Calculated properties

We ran ωB97M-V//ωB97X-D3(BJ) on the OH⁻ + InCl(OH) fragmentation channel of gas-phase InCl(OH)2⁻ (remark: not checked against measurements) and found that its ΔE_diss(0 K) is 3.51 eV.

When the reaction O-H* + Hf(NO3)4 → O-Hf(NO3)3* + HNO3 on hydroxylated monoclinic ZrO2 (-111) surface with a bridging OH density of 4.5 nm⁻² (1.33 nm² cell) is calculated with HSE06-D3(BJ)//r2SCAN+rVV10 (remark: r2SCAN+rVV10 missed its lab check on barriers; a higher saddle may lie on the way; a lower path may exist; includes a rearrangement of the surface; the adsorbed molecule has a nearly broken bond; the saddle may be that of another motion), the Ea from the adsorbed state is 1.78 eV.

We ran DFT (r2SCAN) on ZrN (space group Fm-3m) (in shear on (111) along [11-2], other stresses relaxed) (remark: past the first instability in r2SCAN) and found that its volumetric strain at a shear strain of 49% is 19.3 % and its volumetric strain at a shear strain of 52.5% is 22.4 %.

We ran r2SCAN-D4//ωB97X-D3(BJ) on the gas-phase dissociative ionization e⁻ + NOI → NO + I⁺ + 2 e⁻ (remark: not checked against measurements) and found that its thermodynamic threshold energy at 0 K is 11.38 eV.